DFT results

We ran a study of an altermagnet's splitting in HSE06 (with r2SCAN+U's k-mesh correction) on nickel palladium fluoride (Ni₂PdF₆) in P4₂/mnm (remark: from a coarse k-mesh) and found that its mean altermagnetic splitting in HSE06 is 0.026 eV.

We ran r²SCAN on Na4LiAu3O4 in Pmn21 and found that its density is 6.35 g/cm³ and its energy above competing phases is 14 meV/atom.

When lithium magnesium boride (LiMgB) in P6₃/mmc is calculated with r²SCAN, the density is 1.57 g/cm³, the energy above competing phases is 33 meV/atom, the cohesive energy is 3.28 eV/atom and the states at Fermi level is 0.21 per eV per atom.

When wurtzite CdS is calculated with HSE06 with spin-orbit coupling, the excess of the least direct gap over the band gap by HSE06 with spin-orbit coupling is 0.00 eV and the narrowing of HSE06's band gap by spin-orbit coupling is 0.02 eV.

We ran r²SCAN on hafnium titanium hydride (HfTi₂H₄) in Fd3̄m and found that its magnetic moment is 0.0 μB/atom.

When VMnRh₂ intermetallic in Fm3̄m is calculated with r²SCAN, the formation energy is -0.4 eV/atom.

When EuSiF₆ in P3̄1c is calculated with r²SCAN, the density is 4.20 g/cm³, the energy above competing phases is 44 meV/atom and the cohesive energy is 5.22 eV/atom.

When manganese fluoride (Mn₄F₁₁) in P1 is calculated with r2SCAN+U+rVV10 (remark: the magnetic order is undecided), the largest atomic moment is 4.10 μB, the magnetisation is 0.00 T and the lead of parallel spins over the best other order is -2 meV per magnetic atom.

We ran PBE on SrMgAu₂ intermetallic in Fm3̄m and found that its formation energy is -0.6 eV/atom.

We ran HSE06 on Sr₄GeAs₄ in P4̄3n and found that its computed band gap is 1.4 eV.

We ran r²SCAN on calcium nickel ruthenium boride (Ca₂Ni₃Ru₃B₄) in Imm2 and found that its magnetic moment is 0.0 μB/atom.

When sodium strontium ruthenium oxide (NaSrRu₈O₁₆) in P4/m is calculated with r²SCAN, the largest atomic moment is 0.25 μB, the magnetisation is 0.11 T, the size of the spin polarisation at Fermi level is 46 % and the lead of parallel spins over the best other order is 7 meV per magnetic atom.

We ran r2SCAN+U on rubidium chromium chloride (RbCrCl₄) in P4/mmm and found that its computed least direct gap is 1.48 eV.

When MgW2O6 in P42/mnm is calculated with r²SCAN, the formation energy is -2.4 eV/atom.

When strontium calcium rhodium arsenide (SrCaRh₄As₄) in P4/mmm (non-spin-polarized) is calculated with r²SCAN, the shear modulus is 25 GPa and the Young's modulus is 67 GPa.

When Mn₂Na₇Cl₉F₂ in Immm is calculated with r2SCAN+U, the density is 2.44 g/cm³ and the energy above competing phases is 40 meV/atom.

We ran r²SCAN on lithium thorium manganese germanide (LiThMnGe₂) in P4₂/mmc and found that its density is 7.74 g/cm³, its cohesive energy is 4.31 eV/atom and its states at Fermi level is 0.256 per eV per atom.

We ran r²SCAN on MgWSi2 in P4/mmm and found that its formation energy is 0.1 eV/atom.

We ran r2SCAN+rVV10 on bismuth zinc oxide (Bi₂ZnO₆) in P4₂/mnm and found that its formation energy is -1.1 eV/atom.

We ran r2SCAN+rVV10 on GeAsTe in P3̄m1 and found that its magnetic moment is 0.0 μB/atom.

When vanadium fluoride (V₅F₁₂) in P2 is calculated with r2SCAN+rVV10, the density is 3.98 g/cm³, the cohesive energy is 5.24 eV/atom and the states at Fermi level is 0.154 per eV per atom.

We ran HSE06 on LiAs₂O₃Cl in Cm and found that its computed least direct gap is 5.32 eV.

We ran HSE06 on potassium manganese fluoride (K₃Mn₂F₇) in I4/mmm and found that its computed band gap is 5.0 eV.

We ran HSE06 on cesium iron selenide (CsFeSe₂) in C2/c and found that its volume is 34 Å³/atom.